Computed values

1. monoclinic HfO2, defect pair of scandium at the hafnium position and a missing oxygen atom (Sc(Hf)–v(O)), charge 0, spin 1/2, on the O site with 3 Hf at a mean 2.08 Å, about C1 symmetry, nucleus: O with 3 Hf at 2.05 to 2.11 Å, 2.11 Å from the atom with the most spin: DD-PBE0 on HSE06 geometries isotropic ¹⁷O hyperfine coupling a -5.23 MHz, axial ¹⁷O hyperfine coupling b (A∥ = a + 2b) -3.15 MHz, net spin on the atom (in its Voronoi cell) 0.049 electrons